Simulation summary

[DFT (r2SCAN)] interstitial O near the interface of amorphous HfO2 on amorphous In3GaZn2O8, 5.9 Å into the amorphous HfO2 from interface 1, bonded to 2 Hf + 1 O at charge +2, bonded to 3 Hf at charge -2 (remark: one site in one model; includes a wider rearrangement of the stack; the defect moves or rebonds away from this site; not converged with the cell's size; the same calculation in HSE06 missed its lab check): Hubbard U of the defect level, U_eff, with q = +1 as the middle charge state = -3.16 eV, Hubbard U of the defect level, U_eff, with q = -1 as the middle charge state = -0.41 eV
[hybrid DFT (HSE06)] single N-for-O substitution in an amorphous oxide with cation composition In:Ga:Zn = 3:1:1 (remark: a learned potential made the glass; not checked against measurements, and a related check on crystals missed; a single hole may be bound too weakly): site-to-site standard deviation of the +1/0 thermodynamic transition level = 0.31 eV, site-to-site standard deviation of the 0/-1 thermodynamic transition level = 0.40 eV, standard deviation σ of the site-resolved (+1/0) charge-state transition levels referenced to the valence-band maximum = 0.28 eV, standard deviation σ of the site-resolved (0/-1) charge-state transition levels referenced to the valence-band maximum = 0.38 eV
[binary-encounter-Bethe (BEB) theory on Hartree-Fock orbitals with an ωB97M-V threshold] gaseous GeEtCl3, name: trichloro(ethyl)germane (remark: not checked against measurements): peak total electron-impact ionisation cross-section = 16.9 Å², electron energy at the peak of the ionisation cross section = 72 eV
[CCSD(T)//ωB97X-D3(BJ)] the gas-phase ion-pair formation e⁻ + SnMe2(OH) → SnMe2⁺ + OH⁻ + e⁻ (remark: not checked against measurements): thermodynamic threshold (T = 0 K) = 8.82 eV
[BEEF-vdW on rescaled rev-vdW-DF2 geometries] substitutional Ni atom in the top layer of Rh(110) (remark: the same calculation in rev-vdW-DF2 missed its lab check on pure metals): substitutional incorporation energy of Ni from its ferromagnetic elemental solid, with the displaced Rh placed in solid Rh = -0.07 eV, segregation energy relative to the equivalent site 5.2 Å below the surface (negative if this site is favored) = -0.21 eV
[a mean-field microkinetic model on RPBE//rev-vdW-DF2 (worse than guessing on published processes)] Mo thermal ALD on Mo(110) with MoOCl3 as the precursor and CH3CH(CH3)OH as the co-reactant, doses: 10 Pa for 2 s then 100 Pa for 10 s, with 5 s purges (remark: this model missed its lab check; saturation is unsure, as dense layers rebuild the surface; no growth of Mo; that may be false, as this functional puts deposition too far uphill): net per-cycle Mo growth at 100 °C = 0.00 atoms/nm², net per-cycle Mo growth at 300 °C = 0.00 atoms/nm²
[HSE06 on r2SCAN+rVV10 geometries] a parallel bilayer of HfSe2 in AbC BcA stacking, sites lettered from the bottom, anions in capitals (remark: not checked against measurements): calculated band-gap energy = 1.16 eV
[r2SCAN+rVV10] clean Si(001)-2×1, with its top layer of Ge, reaction S (adatom) + Ge (top layer) → S (top layer) + Ge (adatom) (incorporation of an adatom), 2.36 nm² cell: Hirshfeld charge of the S atom (as an adatom) = -0.16 e, Hirshfeld charge of the S atom (in the top layer) = -0.07 e
[scalar-relativistic LDA] an isolated pair of neutral Sr and In atoms, lowest electronic state found, head-on collision, by centre-of-mass energy (remark: not checked against measurements): r_min(E = 1000 eV) = 0.686 Å, r_min(E = 3000 eV) = 0.4827 Å
[scalar-relativistic r2SCAN] nitrogen–calcium neutral-atom pair in isolation, lowest-energy electronic solution found, classical scattering integral over the repulsive part of the pair potential, Ca impact on N at rest, energy as E_lab (remark: not checked against measurements): nuclear stopping cross section at 386 eV = 297 eV Å²
[LC-ωPBE-D3(BJ)/SMD//B3LYP-D4] aqueous cleavage of the Si-O bond of SiF2-O in the ring SiF2O(SiH2O)4 (a cluster model of SiO2) by acid hydrolysis with H3O⁺, 3 extra explicit H2O, [etchant] = 1 M, associative alternative to the lowest pathway found (remark: this method missed its lab check; probably too high, as the hydronium must stay beside the bond): largest free energy barrier at 25 °C measured from the reactants or any preceding minimum = 78.8 kJ mol⁻¹
[r2SCAN-D4//ωB97X-D3(BJ)] gas-phase dissociative electron attachment e⁻ + SnCl2(NMe2)2 → SnCl2(NMe2) + NMe2⁻ (remark: not checked against measurements): thermodynamic threshold (T = 0 K) = 1.32 eV
[RPBE] C DB backed by three Si atoms near the 4H-SiC(0001)/Al2O3 interface, 0.9 Å into the 4H-SiC from interface 2, the C face, (000-1), of 4H-SiC against Al2O3, total charge 0, reaction: C• + H2 → C-H + H (remark: one path at one site in one model; the released atom ends up bonded, not free; the same calculation in HSE06 missed its lab check): total-energy change from separated reactants to separated products = 0.55 eV
[HSE06-D3(BJ)//r2SCAN+rVV10] hydroxylated hexagonal La2O3(0001), with 10.0 OH per nm², inhibitor layer of (dimethylamino)trimethylsilane (bound by SiMe3(NMe2) + H* → SiC3H9* + C2H7N), 1.20 nm² cell (remark: r2SCAN+rVV10 missed its lab check on layers' densities and losses; the slab has a lower form; this layer may not form): full-layer coverage, until sites run out or further molecules gain over 0.5 eV less than the first = 2.5 molecules per nm²
[ωB97M-V//ωB97X-D3(BJ)] gas-phase dissociation MoCpH(CO)⁻ → MoCp(CO)⁻ + H (remark: not checked against measurements; a ground state's spin is unsure): ΔE_diss(0 K) = 3.26 eV
[DFT-PBEsol] β-Si3N4(0001) functionalized with NH2 at 6.0/nm² and NH at 6.0/nm², band of the twist of NH2 bonded to two Si (mixed with the Mo-N stretch of N bonded to Mo and Si; one mode per cell) at the reacting site before the step N-MoF5* + NH3 → N-MoF4(NH2)* + HF (earlier: MoF6 binds at N-H and loses F as HF; one surface proton had also moved), A_cell = 1.5 nm² (remark: such values missed their lab check in r2SCAN+rVV10): band position (harmonic approximation) = 1130 cm^-1
[CCSD(T)//PBE0-D3(BJ)] gas-phase reaction InH3(OMe2) → InH3 + Me2O: bond dissociation enthalpy (BDE) at 298 K = 59.0 kJ mol⁻¹
[PBEsol ΔSCF on r2SCAN+rVV10 geometries] bare Ru(0001), C atom (in C9H9O3Ru; bonded to 2 H, C and Ru, and to Ru of the surface) of the adsorbed product of the step Ru(dmbd)(CO)3 → C9H9O3Ru* + H* (Ru(dmbd)(CO)3 dissociates at a C-H bond of one of the diene's methyls; dmbd = 2,3-dimethylbutadiene), coverage 0.99 per nm² (remark: its lab check passed, but had no case like this; the product may have lower forms): binding energy Eb of the carbon 1s level with respect to the Fermi energy after calibration to one experimental line = 284.17 eV
[optB88-vdW//rev-vdW-DF2] Pt(CH3)* dissociation into Pt* and CH3* on Si-terminated PtSi(011) (b < a < c setting) (remark: the same calculation in rev-vdW-DF2 missed its lab check; the barrier may be too low, as DFT didn't follow the whole path; an earlier saddle may be higher): activation energy (Ea) relative to the adsorbed reactant state = 0.32 eV
[r2SCAN+rVV10] polar orthorhombic (Pca21) HfO2 with Sr on 3.12% of the cation sites and compensating vacancies on 1.56% of the O sites, (001) film at +1% biaxial strain, one quasi-random Hf31SrO63 cell, uniform polarization reversal with the polar and spacer layers swapping roles (remark: this method missed its lab check; real films switch at far lower fields): intrinsic Ec from the steepest slope of the path (forward) = 19.0 MV/cm, ideal coercive field from the steepest point of the switching energy profile, backward = 13.4 MV/cm
[transition-state theory on PBEsol with r2SCAN+rVV10's prefactor] a single Ru adatom at an A step (with a square microfacet) of Ag(111) (remark: the same calculation in r2SCAN+rVV10 missed its lab check on barriers; the adatom is metastable, as it's lower once it enters or rearranges the surface): edge-diffusion jump rate per path along the base of the step at 25 °C = 3000 s⁻¹, edge-diffusion jump rate per path along the base of the step at 100 °C = 200000 s⁻¹, edge-diffusion jump rate per path along the base of the step at 250 °C = 2.4e+07 s⁻¹, edge-diffusion jump rate per path along the base of the step at 400 °C = 3.4e+08 s⁻¹
[r2SCAN+rVV10] rutile TiO2 with 2 Al for Ti and 1 O vacancy in 16 formula units, lowest arrangement found, (101) film at +2% biaxial strain, space group P1, the ideal rutile cell's axes (remark: this method missed its lab check; the rutile cell can't hold a distortion that may lower it; for one orientation of the dopants; the cell is polar, so this may be a frozen ferroelectric's response; r2SCAN+rVV10 missed a lab check of how strain shifts anatase's soft mode; undoped rutile TiO2 comes out much too soft): ω_soft (E ∥ a) = 80 cm^-1, soft-mode frequency ωs in the b direction = 80 cm^-1, soft-mode frequency ωs in the c direction = 80 cm^-1, Δε_soft/ε_ion along a = 0.21, proportion of the ionic dielectric response along b arising from the soft phonon = 0.27, proportion of the ionic dielectric response along c arising from the soft phonon = 0.47
[CCSD(T)//PBE0-D3(BJ)] the gas-phase reaction Zn(OEt)2 + H2O → Zn(OH)(OEt) + EtOH (remark: not checked against measurements; the saddle lies below the separated products; the reactants first form a complex; the barrier from the reactants' complex may be much higher): Δ‡H (one step, 298 K, from separated reactants) = -28.6 kJ mol⁻¹
[r2SCAN on HSE06 geometries] Si-I, Ir_Si, charge 0, spin 1/2, about C3v symmetry, nucleus: Si with 4 Si at 2.35 to 2.36 Å, 5.86 Å from the atom with the most spin, mean of 3 alike (remark: the isotropic part lacks core polarization): A_iso(²⁹Si) = -22.8 MHz, A_dip(²⁹Si) (A∥ = A_iso + 2A_dip) = -3.32 MHz
[r2SCAN+rVV10] w-Al0.83Sc0.17N:Lu with Lu at 2.08% of cation sites, σ = 0, monodomain, single SQS configuration, Al39Sc8LuN48: frozen-ion piezoelectric constant e33 = -0.50 C/m2, relaxed-ion minus clamped-ion piezoelectric constant e33 = 2.45 C/m2, frozen-ion elastic constant C33 = 407 GPa
[scalar-relativistic LDA] argon–chromium neutral-atom pair in isolation, most stable electronic state found, E = 0 for the dissociated atoms (remark: not checked against measurements): V(r = 0.2 Å) = 8278.5 eV, V(r = 0.25 Å) = 5242.1 eV, V(r = 0.3 Å) = 3436.6 eV, V(r = 0.35 Å) = 2340.3 eV, V(r = 0.4 Å) = 1636.6 eV, V(r = 0.45 Å) = 1175.8 eV
[optB88-vdW//r2SCAN+rVV10] bare Co(0001) slab, reaction HfCl4 → HfCl3* + Cl* at a full inhibitor layer of 3-hexyne (bound by hexyne → C6H9* + ½ H2; 3.4 per nm²), less one molecule per cell,, slab cell with a surface area of 1.47 nm² (remark: not checked against measurements): ΔE, separated reactants → adsorbed products = -0.72 eV
[scalar-relativistic MP2] an isolated pair of neutral Cu and Ir atoms, lowest electronic state found, relative to the separate atoms (remark: not checked against measurements; lacks spin-orbit coupling, which matters here): V(r = 1 Å) = 156.1 eV, V(r = 1.1 Å) = 94.94 eV, V(r = 1.2 Å) = 57.80 eV, V(r = 1.3 Å) = 35.06 eV, V(r = 1.4 Å) = 21.00 eV, V(r = 1.5 Å) = 12.23 eV
[HSE06 on r2SCAN geometries] amorphous In-Ga-Zn oxide (In:Ga:Zn = 1:3:6), In atom (neighbours O at 2.03, 2.06, 2.09 and 2.14 Å; nearest metal Zn at 3.19 Å; 5.13 Å from the defect) at an O vacancy (charge +1; the missing O was bonded to 4 Zn; nearest metals Zn at 1.9 Å, Zn at 2.0 Å, Zn at 2.3 Å, Zn at 2.5 Å and Zn at 2.6 Å) (remark: a learned potential made the glass; it may ionize in a larger cell; this form is never the stable one in HSE06): local s spin magnetization inside the PAW sphere = 0.005 electrons, on-site p spin magnetisation within the PAW radius = 0.001 electrons, l = 2 spin population in the atom's PAW augmentation sphere = 0.000 electrons
[r2SCAN+rVV10] clean TiSi2(001) with the C54 structure, inhibitor layer of butylphosphonic acid (bound by BuPO3H2 → PC4H10O3* + H*), slab cell with a surface area of 1.57 nm² (remark: this method missed its lab check on layers' densities and losses; sensitive to the site; the slab has a lower form): ΔE_rxn per added molecule, 0 → 0.6 nm⁻² = -3.53 eV, ΔE_rxn per added molecule, 0.6 → 1.3 nm⁻² = -3.64 eV, ΔE_rxn per added molecule, 1.3 → 1.9 nm⁻² = -3.10 eV, ΔE_rxn per added molecule, 1.9 → 2.6 nm⁻² = -3.11 eV, ΔE_rxn per added molecule, 2.6 → 3.2 nm⁻² = -2.91 eV, ΔE_rxn per added molecule, 3.2 → 3.8 nm⁻² = -2.49 eV
[DFT (LDA)] SrTiO3 (perovskite, 4 f.u. cell, 1 La in place of Sr, 1 Al in place of Ti), lowest-energy configuration found, (001) film under +3% biaxial strain, space group P1, pseudocubic axes with a ≤ b (remark: not checked against measurements; for one orientation of the dopants; the cell is polar, so this may be a frozen ferroelectric's response; omits the quantum motion that keeps real SrTiO3 non-polar; includes local shifts around the defects): formal-charge ionic polarization = 14.0 μC/cm2
[optB88-vdW on rev-vdW-DF2 geometries] bare monoclinic HfO2(-111), ordered monolayer of the carboxylic acid C12H22O2 (R-COOH → RCOO* + H*, R = undec-10-enyl, H* on a surface anion), 4.58 molecules per nm², 2 per cell (remark: this kind of calculation missed its lab check; such changes were mostly too negative): coating-induced work function change Δφ from the vacuum level shift under flat-band conditions = -1.23 eV